| Formula | System | Method | Remark | Result |
|---|---|---|---|---|
| isolated system of one neutral lithium atom and one neutral yttrium atom | lowest-lying state found, central collision (b = 0), energy in the centre-of-mass frame | scalar-relativistic PBE0 | not checked against measurements | distance of closest approach (at 1 eV) 1.927 Å; distance of closest approach (at 3 eV) 1.628 Å; distance of closest approach (at 10 eV) 1.297 Å; distance of closest approach (at 30 eV) 1.021 Å; distance of closest approach (at 100 eV) 0.724 Å; distance of closest approach (at 300 eV) 0.500 Å |
| isolated system of one neutral beryllium atom and one neutral rhodium atom | lowest-lying state found, central collision (b = 0), energy in the centre-of-mass frame | scalar-relativistic PBE0 | not checked against measurements | distance of closest approach (at 1000 eV) 0.3559 Å; distance of closest approach (at 3000 eV) 0.2181 Å |
| isolated system of one neutral arsenic atom and one neutral hafnium atom | lowest-lying state found, central collision (b = 0), energy in the centre-of-mass frame | scalar-relativistic ωB97M-V | not checked against measurements; lacks spin-orbit coupling, which matters here | distance of closest approach (at 1 eV) 1.850 Å; distance of closest approach (at 3 eV) 1.779 Å; distance of closest approach (at 10 eV) 1.624 Å; distance of closest approach (at 30 eV) 1.409 Å; distance of closest approach (at 100 eV) 1.135 Å |
| isolated system of one neutral carbon atom and one neutral magnesium atom | lowest-lying state found, central collision (b = 0), energy in the centre-of-mass frame | scalar-relativistic PBE0 | not checked against measurements | distance of closest approach (at 1 eV) 1.554 Å; distance of closest approach (at 3 eV) 1.450 Å; distance of closest approach (at 10 eV) 1.233 Å; distance of closest approach (at 30 eV) 0.933 Å; distance of closest approach (at 100 eV) 0.644 Å; distance of closest approach (at 300 eV) 0.4483 Å |
| isolated system of one neutral chromium atom and one neutral strontium atom | lowest-lying state found, central collision (b = 0), energy in the centre-of-mass frame | scalar-relativistic CCSD(T) | not checked against measurements | distance of closest approach (at 3000 eV) 0.3959 Å |
| isolated system of one neutral argon atom and one neutral calcium atom | lowest-lying state found, central collision (b = 0), energy in the centre-of-mass frame | scalar-relativistic ωB97M-V | not checked against measurements | distance of closest approach (at 1000 eV) 0.4675 Å; distance of closest approach (at 3000 eV) 0.3032 Å |
| isolated system of one neutral phosphorus atom and one neutral platinum atom | lowest-lying state found, central collision (b = 0), energy in the centre-of-mass frame | scalar-relativistic LDA | not checked against measurements; lacks spin-orbit coupling, which matters here | distance of closest approach (at 1 eV) 1.568 Å; distance of closest approach (at 3 eV) 1.527 Å; distance of closest approach (at 10 eV) 1.423 Å; distance of closest approach (at 30 eV) 1.263 Å; distance of closest approach (at 100 eV) 1.037 Å |
| an isolated pair of neutral S and La atoms | lowest electronic state found, head-on collision, by centre-of-mass energy | scalar-relativistic MP2 | not checked against measurements | distance of closest approach (at 1 eV) 1.787 Å; distance of closest approach (at 3 eV) 1.733 Å; distance of closest approach (at 10 eV) 1.604 Å; distance of closest approach (at 30 eV) 1.406 Å; distance of closest approach (at 100 eV) 1.126 Å; distance of closest approach (at 300 eV) 0.842 Å |
| an isolated pair of neutral Li and Hf atoms | lowest electronic state found, head-on collision, by centre-of-mass energy | scalar-relativistic MP2 | not checked against measurements | distance of closest approach (at 300 eV) 0.528 Å; distance of closest approach (at 1000 eV) 0.345 Å; distance of closest approach (at 3000 eV) 0.2174 Å |
| an isolated pair of neutral Be and C atoms | lowest electronic state found, head-on collision, by centre-of-mass energy | scalar-relativistic PBE0 | not checked against measurements | distance of closest approach (at 1000 eV) 0.1583 Å; distance of closest approach (at 3000 eV) 0.0754 Å |
| isolated system of one neutral fluorine atom and one neutral ruthenium atom | lowest-lying state found, central collision (b = 0), energy in the centre-of-mass frame | scalar-relativistic CCSD(T) | not checked against measurements | distance of closest approach (at 1 eV) 1.425 Å; distance of closest approach (at 3 eV) 1.372 Å; distance of closest approach (at 10 eV) 1.256 Å; distance of closest approach (at 30 eV) 1.083 Å; distance of closest approach (at 100 eV) 0.854 Å; distance of closest approach (at 300 eV) 0.657 Å |
| isolated system of one neutral nickel atom and one neutral cadmium atom | lowest-lying state found, central collision (b = 0), energy in the centre-of-mass frame | scalar-relativistic MP2 | not checked against measurements; less sure, as one determinant describes the pair poorly; far from CCSD(T), as second order isn't enough | distance of closest approach (at 10 eV) 1.567 Å |